Calculated properties

PET-OMAD-S (machine-learned potential) run on ordered Sr0.25Ca0.75Si2 (C222) finished: bulk modulus = 60 GPa
PET-MAD-S 1.6 (machine-learned potential) run on In3P2Sb (P3m1) finished: bulk modulus = 56 GPa
MEAM (force field) run on MnFeNi2 (P4/mmm) finished: bulk modulus = 169 GPa
MACE-MPA-0 (machine-learned potential) run on RhCo (Amm2) finished: bulk modulus = 223 GPa